DFT results

Q: What does r2SCAN+rVV10 with PBEsol's Born charges and ε∞ give for perovskite SrHfO3 with 1 Ta for Hf and 1 N for O in 8 formula units (lowest arrangement found, stress-free, space group P1, pseudocubic axes a ≤ b ≤ c, single domain at 0 K and fixed strain) (remark: this method missed its lab check; the cell is polar, so this may be a frozen ferroelectric's response)?
A: The mean static permittivity is 30.8, the static permittivity along a is 31.1, the static permittivity along b is 30.4 and the static permittivity along c is 30.8.